First-principles data

## Y3ScC2Se2 in P3m1, (11-20) surface, 9.1 Å film
HISS results
remark: doubtful: it includes the strain energy of another functional's geometry
surface energy: 1.45 J m⁻²

## Fe8Sn(100) surface in I4/mmm, 11.3 Å thick
DFT-HSE06 results
remark: doubtful: it includes the strain energy of another functional's geometry
surface energy: 0.53 J m⁻²

## In4AlPSb4(100) surface in Imm2, 8.9 Å thick
PET-OMAD-S (machine-learned potential) results
surface energy: 0.43 J m⁻²

## CsTiTe2(001) surface in C2/c, 8.8 Å thick
r2SCAN+D3(BJ) results
remark: doubtful: it includes the strain energy of another functional's geometry
surface energy: 0.56 J m⁻²

## In2GaPSb2(100) surface in I-4m2, 10.9 Å thick
PET-MAD-S 1.6 (machine-learned potential) results
surface energy: 0.53 J m⁻²

## Mo3Ru5(11-20) surface in P-6m2, 6.8 Å thick
PET-MAD-S 1.6 (machine-learned potential) results
surface energy: 3.02 J m⁻²

## GdNbO4 in C2/c, (110) surface, 4.8 Å film
HSEsol results
remark: doubtful: it includes the strain energy of another functional's geometry
surface energy: 1.16 J m⁻²

## Ba2IrPdIn4(010) surface in Amm2, 4.5 Å thick
DFT (LDA) results
remark: doubtful: it includes the strain energy of another functional's geometry
surface energy: 1.03 J m⁻²